Computed values

Compound	Space group	System	Functional	Remark	Midgap formation energy [eV]
GaAl$_2$N$_3$	No. 8	H in an interstitial position (H$_\text{i}$), in the growth limit that most favours this defect	r2SCAN with HSE06 band edges	-	2.27
Ca3Ge2As4	P21/c	O on As's site, site 4e at 0.0 0.56 0.75, in the growth that favours it most	r2SCAN with HSE06 band edges	-	1.75
Sr$_9$Cu$_2$Zn$_4$O$_{14}$	No. 12	La substitutional on Sr (La$_\text{Sr}$), most favourable growth environment for this defect, position 4i, (x, y, z) = (0.19, 0, 0.73)	r2SCAN with HSE06 band edges	-	0.33
Mg$_2$HgTe$_3$	No. 9	missing Te atom (v$_\text{Te}$), 4a position (0.37, 0.09, 0.12), optimal growth conditions for forming this defect	r2SCAN+rVV10 with HSE06 band edges	further charges may be stable	1.92
SrS2	I4/mcm	N on S's site, in the growth that favours it most	r2SCAN with HSE06 band edges	-	3.95
SrAg2SiS4	I222	N on S's site, in the growth that favours it most	r2SCAN with HSE06 band edges	-	1.99
Cu$_2$HfSe$_3$	No. 12	Cu self-interstitial (Cu$_\text{i}$), in the growth limit that most favours this defect	r2SCAN with HSE06 band edges	-	0.56
NaLaGa$_4$S$_8$	No. 70	missing S atom (v$_\text{S}$), 32h site at (0.0, 0.0, 0.58), under the most favorable growth conditions for the defect	r2SCAN with HSE06 band edges	further charges may be stable	1.61